Compound  System  Method  Shortest bond from adsorbate C to surface Mo [Å]  Shortest bond from adsorbate H to surface Mo [Å]  Shortest bond from adsorbate O to surface Mo [Å]  C-H bond length within the adsorbate [Å]  C-O bond length within the adsorbate [Å]  O-H bond length within the adsorbate [Å]
CHOH adsorbed on I-precovered Mo(110) with 5.3 I atoms per nm²  1.12 nm² surface supercell  rev-vdW-DF2  2.13  2.05  2.36  1.16  1.44  0.98